crystal  symmetry  system  functional  result
monoclinic WMgN2  P21/m  -  r2SCAN meta-GGA  density 9.82 g/cm³; energy above competing phases 240 meV/atom; cohesive energy 5.65 eV/atom; states at Fermi level 0.23 per eV per atom
GaSi3  P-1  -  r2SCAN meta-GGA  density 3.16 g/cm³; energy above competing phases 32 meV/atom; cohesive energy 4.18 eV/atom; states at Fermi level 0.08 per eV per atom
monoclinic LiSiBO4  Pc  -  DD-r2SCANH  excess of the least direct gap over the band gap by DD-r2SCANH 0.15 eV
tetragonal Yb2LaN3  P4mm  -  r2SCAN meta-GGA  calculated band gap 0.00 eV
orthorhombic Al2Te2S  Imm2  -  r2SCAN+rVV10  calculated band gap 1.93 eV
tetragonal Pt5TiTe2  I4/mmm  -  r2SCAN+rVV10  net magnetic moment 0.00 μB per atom
tetragonal AlFeSb  P4mm  -  r2SCAN+rVV10  net magnetic moment 0.00 μB per atom
trigonal Ti4Li4Na2Te9  P3m1  double counting: fixed, bands: r2scan, kelvin: 600  r2SCAN+DMFT at 600 K with a fixed double counting  magnetic ions' share of the states at the poorer edge of the gap by DMFT, taken as 0 if there is no gap or a wide band sets it 0.00 %
cubic Ga2B  Im-3  -  r2SCAN meta-GGA  density 5.16 g/cm³; energy above competing phases 232 meV/atom; cohesive energy 3.72 eV/atom; states at Fermi level 0.34 per eV per atom
Ti2C  R-3m  no spin  r2SCAN meta-GGA  volume 13.2 Å³ per atom
NiVF4  I4/mmm  -  r2SCAN+U  density 4.33 g/cm³; energy above competing phases 257 meV/atom
Ag2AlSn3Ge3  P-3m1  -  PET-MAD, harmonic, on a structure that the potential relaxed and DFT didn't  lowest optical phonon at Γ (negative if imaginary) by a learned potential 6 cm⁻¹; highest phonon at Γ without the LO shift by a learned potential 262 cm⁻¹; lowest phonon among the waves that double the cell (negative if imaginary) by a learned potential -38 cm⁻¹; most imaginary phonon (negative, or 0 if there is none) by a learned potential -38 cm⁻¹; top of the phonon spectrum by a learned potential 303 cm⁻¹
CoMnTe2  P-4m2  -  r2SCAN+rVV10  net magnetic moment 0.00 μB per atom
monoclinic Ag3KSe2  C2/m  -  r2SCAN+rVV10  bulk modulus 38 GPa
cubic Sn3Co8Ti3Hf2  Pm-3m  -  r2SCAN meta-GGA  bulk modulus 167 GPa
Pt4CuSb3  P1  -  r2SCAN+rVV10  density 13.51 g/cm³; energy above competing phases 181 meV/atom; cohesive energy 4.81 eV/atom; states at Fermi level 0.42 per eV per atom
monoclinic Fe7Bi5O18  C2  -  r2SCAN, by a search for non-collinear orders  net moment with spins free to turn 3.15 μB per formula unit
tetragonal RhSbO4  I41md  -  r2SCANh  calculated band gap 1.81 eV
monoclinic tungsten(V) oxide  C2/c  -  r2SCAN+U  largest atomic moment 0.36 μB; magnetisation 0.00 T; lead of parallel spins over the best other order -11 meV per magnetic atom
LaAl  Cmcm  -  r2SCAN meta-GGA  volume 29.9 Å³ per atom
monoclinic RuBiO4  C2/c  -  r2SCAN meta-GGA  bulk modulus 103 GPa
AlGe4  Pmma  -  r2SCAN meta-GGA  density 4.90 g/cm³; energy above competing phases 18 meV/atom; cohesive energy 3.80 eV/atom; states at Fermi level 0.10 per eV per atom
tetragonal AlMn3LaN4  I41/a  -  HSE06 hybrid DFT  largest atomic moment 3.82 μB; magnetisation 0.00 T; lead of parallel spins over the best other order -454 meV per magnetic atom
tetragonal NiSr2O4  I4/mmm  -  r2SCAN meta-GGA  calculated band gap 0.00 eV